Calculated properties

hexagonal lanthanum(III) oxide, carbon substituting for lanthanum, net spin 1 μB at charge -2 and 2 μB at charge -3, in a metastable form at charge -2 | DD-r2SCAN (remark: one charge is never the lowest (negative U); the same atoms are lower as another defect; the carrier changes its orbital on the way; one vibration describes it poorly; the host also self-traps holes; such barriers missed their lab check, and real ones can be far lower) | hole capture barrier from Marcus theory (initial charge state -3): 1.32 eV
parallel bilayer of WSi2N4 in AbBcBbA AbBcBbA stacking, at +4% biaxial strain, sites lettered from the bottom, anions in capitals | optB86b-vdW (remark: not checked against measurements) | ΔE relative to AbBcBbA BcCaCcB stacking: 76.22 meV per unit cell | interlayer gap Δz between the interfacial atomic planes: 3.548 Å
[Co(H₂O)₆]²⁺ + C₇H₃NO₄²⁻ = [Co(C₇H₃NO₄)(H₂O)₃] + 3 H₂O (aqueous), ligand, in any protonation state: dipicolinate | ωB97M-V/C-PCM//B3LYP-D4 with no outer waters (remark: the same calculation in ωB97M-V/SMD missed its lab check) | binding constant expressed as log10 K at 25 °C: 25.4
aqueous conversion of [Co(C2H8N2)3]²⁺ (octahedral, quartet, ligand bound by 6 amine N) to [Co(C2H8N2)3]²⁺ (octahedral, doublet, ligand bound by 6 amine N), ligand, in any protonation state: ethylenediamine | ωB97M-V/SMD//B3LYP-D4 with 12 explicit outer waters and a learned potential's vibrations (remark: not checked against measurements; unsure by about 10 kJ/mol) | standard Gibbs free energy change at 25 °C: 11.0 kJ mol⁻¹
alpha-aluminium oxide (#167), carbon substituting for aluminum adjacent to silicon substituting for aluminum, charge -1, C1 symmetry, local vibrational mode: the highest of 5 | RPBE at r2SCAN's lattice (remark: its lab check passed, but had no case like this) | harmonic vibrational frequency: 1141 cm^-1
amorphous In-Ga-Zn oxide (In:Ga:Zn = 5:1:6), In atom (neighbours O at 2.06, 2.11, 2.14, 2.15 and 2.19 Å; nearest metal Zn at 3.12 Å), defect-free, quenched sample 5 | HSE06 ΔSCF on r2SCAN geometries (remark: not checked against measurements; a learned potential made the glass) | In 3d binding energy relative to the average for indium in the defect-free film: -0.13 eV
Mg-decorated Σ27 (115)[11̄0] STGB in face-centered cubic Cu, substituting for Cu, 1.0 solute atoms per nm² | r2SCAN + Landauer transport (remark: this method missed its lab check on pure metals' clean boundaries; may depend on the cell's size; may not be converged; the boundary changed form in its last relaxation) | change in specific resistance relative to the clean grain boundary: 0.006 fΩ m² | RA product: 0.128 fΩ m² | mean electron reflection probability: 12.6 % | conductance per area from the Landauer formula: 0.9873 ×10¹⁵ S/m²
amorphous oxide with a metal composition of In:Ga:Zn = 1:2:1, Zn atom (bonded to 5 O; to 4 O without the defect; 2.63 Å from the defect) at interstitial H (charge +1; as a hydroxyl; nearest metals Ga at 2.4 Å, Ga at 2.4 Å, Zn at 2.6 Å, Zn at 2.7 Å and In at 2.8 Å) | r2SCAN (remark: such values missed their lab check; a learned potential made the glass) | ⁶⁷Zn C_Q: -35.4 MHz | asymmetry ηQ of the quadrupole coupling tensor: 0.16
zinc-blende gallium monophosphide (#216), phosphorus antisite on the gallium site, charge +1, spin 1/2, about C3v symmetry, nucleus: P with 4 P at 2.25 to 2.57 Å, part of the defect, 2.57 Å from the atom with the most spin | r2SCAN on HSE06 geometries | site spin magnetisation (Voronoi-cell integration): 0.176 electrons
oxidation by H₂O₂(aq) combined with F⁻ of the germanium-silicon bond in the GeH(OH)₂-SiH₃ cluster used to model SiGe, 3 further explicit waters, etchant at 1 mol/L, its parts already together, multistep oxidation | ωB97M-V/SMD//B3LYP-D4 (remark: this method missed its lab check; ωB97M-V's barriers for Ge and SiGe are far above those from measured etch rates) | free energy of activation ΔG_act (25 °C, max. rise from reactants or any prior minimum): 70.2 kJ mol⁻¹ | log10 of the reaction rate per bond in 1/s from the Eyring equation at 25 °C with the preassociated etchant complex at 1 M: 0.5
hydroxylated anatase TiO2(001), with 4.7 terminal OH per nm², O atom (in C3H8O2Ti; bonded to H and Ti; accepting an H bond from O, donating an H bond to O) of the adsorbed product of the step (O)2Ti(OiPr)2* + H2O → (O)2Ti(OH)(OiPr)* + iPrOH (earlier: Ti(OiPr)4 binds at O-H and loses OiPr as iPrOH, then the grafted group loses OiPr as iPrOH to another O-H), coverage 0.78 per nm² | r2SCAN ΔSCF on r2SCAN+rVV10 geometries (remark: its lab check passed, but had no case like this; the real surface's full reconstruction is left out; the product may have lower forms) | binding energy Eb of the oxygen 1s level with respect to the vacuum level of the surface without adsorbates (calibrated to one measured line): 536.55 eV | O 1s binding energy shift relative to the substrate peak: 0.89 eV | initial-state contribution to the O 1s core-level shift relative to the substrate peak: -0.46 eV | ΔBE_final(O 1s) vs. substrate peak: 1.35 eV
Si-doped Σ3 (111)[11̄0] symmetric tilt grain boundary in bcc Ta, one solute atom per 0.76 nm² | r2SCAN (remark: only its sign was checked against measurements; the host has moments that may be an artifact) | change in ideal work of separation per segregant atom, Rice-Wang thermodynamic model, segregant remaining at its as-fractured site (negative if embrittling): 0.27 eV | change in the Griffith work of interfacial separation due to the solute (solute left at the site where cleavage finds it): 0.06 J m-2
beta-gallia (#12), hafnium substituting for gallium adjacent to an oxygen-site vacancy, on the Ga site with 6 O neighbours at a mean 2.00 Å and the O site with 4 Ga neighbours at a mean 2.01 Å, net spin 1 μB at charge +2 and 0 μB at charge +1, in a metastable form at charge +2 and +1 | r2SCAN (remark: one charge is never the lowest (negative U); the pair isn't bound at some charges; this method missed its lab check) | (2+/+) level relative to the valence band maximum: 1.43 eV | (2+/+) level's depth below the conduction band minimum: 1.59 eV
unpassivated (101̄0) face of wurtzite ZnO, ordered monolayer of the carboxylic acid C8H8O2 (R-COOH → RCOO* + H*, R = benzyl, H* on a surface anion), 2.39 molecules per nm², 2 per cell | BEEF-vdW on rev-vdW-DF2 geometries (remark: not checked against measurements) | reaction energy per molecule relative to the uncoated surface and gas-phase molecules (negative = favorable): -2.49 eV
amorphous oxide with a metal composition of In:Ga:Zn = 2:3:1, O atom (bonded to 3 Ga; 3.02 Å from the defect) at an O vacancy (charge +2; the missing O was bonded to 2 In and 2 Ga; nearest metals Ga at 2.1 Å, In at 2.3 Å, Ga at 2.4 Å, In at 2.7 Å and Ga at 3.3 Å) | HSE06 on r2SCAN geometries (remark: such values missed their lab check; a learned potential made the glass; the sign means little, as η is near 1) | C_Q(¹⁷O): 4.81 MHz
wurtzite AlN with Mg on 16.7% of the cation sites and Ti on 16.7% of the cation sites, (0001) film at +2% biaxial strain, one quasi-random Al32Mg8Ti8N48 cell, uniform polarization reversal through the layered hexagonal structure | r2SCAN+rVV10 (remark: not checked against measurements) | polarisation switching barrier: 123.7 meV per formula unit | end-point energy difference of the switching path (final minus initial) at fixed dopant arrangement: -1.7 meV per formula unit | Ps = ΔP/2 along the c axis: 112.6 μC/cm2